Calculated properties

[r2SCAN] CaRu2CP in Cmcm: bulk modulus = 177 GPa
[r2SCAN+U] RbNa2Mn3(P2O7)2Cl in C2/c: bulk modulus = 62 GPa
[r2SCAN] Ba2SrIn2 in C2/m: bulk modulus = 21 GPa
[r2SCAN+rVV10] La3TiBi5 in P63/mcm: bulk modulus = 60 GPa
[r2SCAN+U] MnFeF5·2H2O in Imma: bulk modulus = 57 GPa
[r2SCAN] V2Mo6Cr in P-3m1: bulk modulus = 255 GPa
[r2SCAN] Th3In5 in Cmcm: bulk modulus = 78 GPa
[r2SCAN] BaAgO2 in P4/mmm: bulk modulus = 96 GPa
[r2SCAN] La2Pd4GaSi3 in P-4m2: bulk modulus = 125 GPa
[r2SCAN] Hf2TiNiIr2Al3 in Amm2: bulk modulus = 178 GPa
[r2SCAN+rVV10] MnAs4S7 in C2/m: bulk modulus = 36 GPa
[r2SCAN] Ta5Ru4Rh in P4/mmm: bulk modulus = 259 GPa
[r2SCAN] Zr3Ti3SiAs2 in P-62m: bulk modulus = 146 GPa
[r2SCAN] Ti4MoRu3 in P4/mmm: bulk modulus = 216 GPa
[r2SCAN] CuInV4S8 in I-4m2: bulk modulus = 93 GPa
[r2SCAN] GdIr3B2 in P6/mmm: bulk modulus = 263 GPa